r2SCAN meta-GGA run on Na2GeSi (C2/c) finished: V/N = 24.1 Å3/atom
r2SCAN meta-GGA run on AuHg2I (P6/mmm) finished: V/N = 31.6 Å3/atom